Simulation summary

Task: estimate the r²SCAN result for the sulfur–nitrogen complex (S_{Si}–N_{Si}) in Si-I (q = 0, C3v).
Answer: mean distance from N to 3 Si neighbours (for the defect's N, 64-site cell, one k-point) 1.833 Å, mean distance from S to 3 Si neighbours (for the defect's S, 64-site cell, one k-point) 2.317 Å and net spin moment 1 μB